aluminum tungsten rhenium oxide Al7W8ReO32 [P1, no. 1] by r²SCAN+U -> bulk modulus B0 241 GPa
ZnHf6N4 [Cmcm] by DFT (r2SCAN) -> bulk modulus B0 214 GPa
ordered Sn0.4Ge0.6Te [R3m, no. 160] by r²SCAN+rVV10 -> bulk modulus B0 35 GPa
LiSc2O3 [Cmmm] by r²SCAN+rVV10 -> bulk modulus B0 179 GPa
manganese hafnium bromide MnHfBr6 [R3, no. 146] by r²SCAN+rVV10 -> bulk modulus B0 16 GPa
TaMoTe4 [Pmn21] by r²SCAN+D4 -> bulk modulus B0 45 GPa
C6H4B2O4 [Pbca, no. 61] by r²SCAN+rVV10 -> bulk modulus B0 12 GPa
palladium selenide Pd4Se [P-421c, no. 114] by DFT (r2SCAN) -> bulk modulus B0 149 GPa
niobium rhodium phosphide NbRhP [Pnma, no. 62] by DFT (r2SCAN) -> bulk modulus B0 246 GPa
hexaindium heptasulfide [P21/m, no. 11] by DFT (r2SCAN) -> bulk modulus B0 44 GPa
RhSb3 [Im-3] by DFT (r2SCAN) -> bulk modulus B0 97 GPa [observed: bulk modulus = 95 GPa (skutterudite)]
BTe [P63/mmc] by r²SCAN+rVV10 -> bulk modulus B0 42 GPa
strontium titanium oxide SrTi2O5 [Pmmn, no. 59] by DFT (r2SCAN) -> bulk modulus B0 64 GPa
Ba3IrIn intermetallic [P21/c, no. 14] by DFT (r2SCAN) -> bulk modulus B0 13 GPa
Sc2CoCuSn2 intermetallic [Pmc21, no. 26] by DFT (LDA) -> bulk modulus B0 116 GPa
O3-type potassium chromite by DFT (r2SCAN) -> bulk modulus B0 129 GPa
Ti2ReZn intermetallic [Fm-3m, no. 225] by DFT (r2SCAN) -> bulk modulus B0 180 GPa
platinum gallium tin telluride Pt8Ga7Sn8Te [F-43m, no. 216] by DFT (r2SCAN) -> bulk modulus B0 112 GPa
barium orthotitanate [I4/mmm, no. 139] by DFT (r2SCAN) -> bulk modulus B0 114 GPa
ZrPd6Au5 intermetallic [Cmmm, no. 65] by DFT (r2SCAN) -> bulk modulus B0 169 GPa
ordered LiMg0.5Hg0.5 [F-43m, no. 216] by DFT (r2SCAN) -> bulk modulus B0 37 GPa
CrMo31O48 [R3] by r²SCAN+U -> bulk modulus B0 197 GPa
Ta6NbW3 intermetallic [P4/mmm, no. 123] by DFT (r2SCAN) -> bulk modulus B0 228 GPa
calcium iron titanium oxide Ca3Fe2TiO8 [P21, no. 4] by r²SCAN+U -> bulk modulus B0 152 GPa